DFT results

compound & space group & system & functional & result \\
\hline
Na$_2$ZnS$_2$ & Ibam, No. 72 & - & AMSET without the carriers' screening of phonons (r²SCAN's bands fitted to HSE06's, with spin-orbit coupling) & electron mobility at 600 K (AMSET) 20 cm²/Vs; (S²σ)_max (n-type, T = 600 K, AMSET) 1.8 μW/(cm K²); Seebeck coefficient calculated with AMSET at 600 K and an electron concentration of 10¹⁹ cm⁻³ -222 μV/K; ZT at optimal n-type doping (T = 600 K, assumed κ$_L$) 0.09; AMSET-calculated n-type mobility at 600 K along the axis with the second-highest mobility 20 cm²/Vs; 1/τ$_{POP}$ (electrons, pure crystal, 600 K) 313.7 per ps \\
CsBi$_5$S$_8$ & C2/m, No. 12 & - & AMSET without the carriers' screening of phonons (r²SCAN's bands fitted to HSE06's, with spin-orbit coupling) & electron mobility at 600 K (AMSET) 14 cm²/Vs; (S²σ)_max (n-type, T = 600 K, AMSET) 4.3 μW/(cm K²); Seebeck coefficient calculated with AMSET at 600 K and an electron concentration of 10¹⁹ cm⁻³ -334 μV/K; ZT at optimal n-type doping (T = 600 K, assumed κ$_L$) 0.23; AMSET-calculated n-type mobility at 600 K along the axis with the second-highest mobility 10 cm²/Vs; 1/τ$_{POP}$ (electrons, pure crystal, 600 K) 273.5 per ps \\
CuVO$_4$ & Imma, No. 74 & - & AMSET without the carriers' screening of phonons (r²SCAN's bands fitted to HSE06's, with spin-orbit coupling) & electron mobility at 600 K (AMSET) 1 cm²/Vs; (S²σ)_max (n-type, T = 600 K, AMSET) 3.6 μW/(cm K²); Seebeck coefficient calculated with AMSET at 600 K and an electron concentration of 10¹⁹ cm⁻³ -584 μV/K; ZT at optimal n-type doping (T = 600 K, assumed κ$_L$) 0.21; AMSET-calculated n-type mobility at 600 K along the axis with the second-highest mobility 0.0 cm²/Vs; 1/τ$_{POP}$ (electrons, pure crystal, 600 K) 700.6 per ps \\
Ag$_2$CdSiSeS$_3$ & Cm, No. 8 & - & AMSET without the carriers' screening of phonons (r²SCAN's bands fitted to HSE06's, with spin-orbit coupling) & electron mobility at 600 K (AMSET) 65 cm²/Vs; (S²σ)_max (n-type, T = 600 K, AMSET) 3.8 μW/(cm K²); Seebeck coefficient calculated with AMSET at 600 K and an electron concentration of 10¹⁹ cm⁻³ -201 μV/K; ZT at optimal n-type doping (T = 600 K, assumed κ$_L$) 0.19; AMSET-calculated n-type mobility at 600 K along the axis with the second-highest mobility 64 cm²/Vs; 1/τ$_{POP}$ (electrons, pure crystal, 600 K) 110.4 per ps \\
K$_2$Mg$_2$Si$_2$O$_7$ & P$\bar{3}$1m, No. 162 & - & AMSET without the carriers' screening of phonons (r²SCAN's bands fitted to HSE06's, with spin-orbit coupling) & electron mobility at 600 K (AMSET) 14 cm²/Vs; (S²σ)_max (n-type, T = 600 K, AMSET) 1.5 μW/(cm K²); Seebeck coefficient calculated with AMSET at 600 K and an electron concentration of 10¹⁹ cm⁻³ -241 μV/K; ZT at optimal n-type doping (T = 600 K, assumed κ$_L$) 0.08; AMSET-calculated n-type mobility at 600 K along the axis with the second-highest mobility 15 cm²/Vs; 1/τ$_{POP}$ (electrons, pure crystal, 600 K) 279.9 per ps \\
CsSbS2 & P21/c & - & AMSET without the carriers' screening of phonons (r²SCAN's bands fitted to HSE06's, with spin-orbit coupling) & electron mobility at 600 K (AMSET) 4 cm²/Vs; (S²σ)_max (n-type, T = 600 K, AMSET) 2.9 μW/(cm K²); Seebeck coefficient calculated with AMSET at 600 K and an electron concentration of 10¹⁹ cm⁻³ -412 μV/K; ZT at optimal n-type doping (T = 600 K, assumed κ$_L$) 0.16; AMSET-calculated n-type mobility at 600 K along the axis with the second-highest mobility 1 cm²/Vs; 1/τ$_{POP}$ (electrons, pure crystal, 600 K) 643.7 per ps \\
LiAlTe2 & I-42d & - & AMSET without the carriers' screening of phonons (r²SCAN's bands fitted to HSE06's, with spin-orbit coupling) & electron mobility at 600 K (AMSET) 43 cm²/Vs; (S²σ)_max (n-type, T = 600 K, AMSET) 15.0 μW/(cm K²); Seebeck coefficient calculated with AMSET at 600 K and an electron concentration of 10¹⁹ cm⁻³ -319 μV/K; ZT at optimal n-type doping (T = 600 K, assumed κ$_L$) 0.47; AMSET-calculated n-type mobility at 600 K along the axis with the second-highest mobility 46 cm²/Vs; 1/τ$_{POP}$ (electrons, pure crystal, 600 K) 92.1 per ps \\
MgZn$_2$Se$_3$ & Cmc2$_1$, No. 36 & temperature: 600, bands: hse06, carriers: electrons, doping: 19 & AMSET without the carriers' screening of phonons (r²SCAN's bands fitted to HSE06's, with spin-orbit coupling) & electron mobility at 600 K (AMSET) 102 cm²/Vs; AMSET-calculated n-type mobility at 600 K along the axis with the second-highest mobility 104 cm²/Vs; Fröhlich scattering fraction for electrons in the impurity-free crystal at 600 K 96 %; 1/τ$_{POP}$ (electrons, pure crystal, 600 K) 92.9 per ps; AMSET-calculated mobility at 600 K for an electron concentration of 10¹⁹ cm⁻³ 77 cm²/Vs; electron conductivity σ$_n$ at 600 K (10¹⁹ electrons/cm³, AMSET) 123 S/cm \\
Ag$_2$CdSiTeS$_3$ & Cm, No. 8 & - & AMSET without the carriers' screening of phonons (r²SCAN's bands fitted to HSE06's, with spin-orbit coupling) & electron mobility at 600 K (AMSET) 75 cm²/Vs; (S²σ)_max (n-type, T = 600 K, AMSET) 4.1 μW/(cm K²); Seebeck coefficient calculated with AMSET at 600 K and an electron concentration of 10¹⁹ cm⁻³ -198 μV/K; ZT at optimal n-type doping (T = 600 K, assumed κ$_L$) 0.21; AMSET-calculated n-type mobility at 600 K along the axis with the second-highest mobility 73 cm²/Vs; 1/τ$_{POP}$ (electrons, pure crystal, 600 K) 98.2 per ps \\
zinc-blende gallium(III) phosphide & - & - & AMSET without the carriers' screening of phonons (r²SCAN's bands fitted to HSE06's, with spin-orbit coupling) & electron mobility at 600 K (AMSET) 112 cm²/Vs; (S²σ)_max (n-type, T = 600 K, AMSET) 49.6 μW/(cm K²); Seebeck coefficient calculated with AMSET at 600 K and an electron concentration of 10¹⁹ cm⁻³ -410 μV/K; ZT at optimal n-type doping (T = 600 K, assumed κ$_L$) 1.45; AMSET-calculated n-type mobility at 600 K along the axis with the second-highest mobility 112 cm²/Vs; 1/τ$_{POP}$ (electrons, pure crystal, 600 K) 31.4 per ps \\
wurtzite-stannite Cu$_2$MgSiS$_4$ & - & - & AMSET without the carriers' screening of phonons (r²SCAN's bands fitted to HSE06's, with spin-orbit coupling) & electron mobility at 600 K (AMSET) 68 cm²/Vs; (S²σ)_max (n-type, T = 600 K, AMSET) 6.6 μW/(cm K²); Seebeck coefficient calculated with AMSET at 600 K and an electron concentration of 10¹⁹ cm⁻³ -254 μV/K; ZT at optimal n-type doping (T = 600 K, assumed κ$_L$) 0.27; AMSET-calculated n-type mobility at 600 K along the axis with the second-highest mobility 70 cm²/Vs; 1/τ$_{POP}$ (electrons, pure crystal, 600 K) 66.3 per ps \\
wurtzite-stannite Cu2ZnGeS4 & Pmn21 & - & AMSET without the carriers' screening of phonons (r²SCAN's bands fitted to HSE06's, with spin-orbit coupling) & electron mobility at 600 K (AMSET) 129 cm²/Vs; (S²σ)_max (n-type, T = 600 K, AMSET) 5.8 μW/(cm K²); Seebeck coefficient calculated with AMSET at 600 K and an electron concentration of 10¹⁹ cm⁻³ -207 μV/K; ZT at optimal n-type doping (T = 600 K, assumed κ$_L$) 0.30; AMSET-calculated n-type mobility at 600 K along the axis with the second-highest mobility 133 cm²/Vs; 1/τ$_{POP}$ (electrons, pure crystal, 600 K) 45.9 per ps \\